Computed values

ZrHfCoFeMn2Si4 (#3) was studied in DFT (PBEsol), where its cell volume per atom equals 13.6 Å³ per atom.